DFT results

DFT (PBEsol) gives Pt diffusion along the Σ5 (210)[001] symmetric tilt grain boundary in fcc Ir (remark: the same calculation in r2SCAN missed its lab check) an energy of the substitutional Pt above the most stable state of Pt there of 0.00 eV, an energy of the pair of substitutional Pt and a vacancy on Ir sites above the most stable state of Pt there of 1.54 eV and an energy of the Pt interstitial or interstitialcy above the most stable state of Pt there of 1.96 eV.
DFT (PBEsol) gives Pt diffusion in bulk hcp Ru (remark: the same calculation in r2SCAN missed its lab check) an energy of the substitutional Pt above the most stable state of Pt there of 0.00 eV and an energy of the pair of substitutional Pt and a vacancy on Ru sites above the most stable state of Pt there of 2.83 eV.